* SrMn$_2$PtTe$_6$ (Pm, No. 6): r²SCAN density 6.34 g/cm³, energy above competing phases 81 meV/atom, cohesive energy 3.45 eV/atom, states at Fermi level 0.19 per eV per atom
* SrCuC (P-1): r²SCAN density 5.13 g/cm³, energy above competing phases 45 meV/atom, cohesive energy 4.51 eV/atom, states at Fermi level 0.21 per eV per atom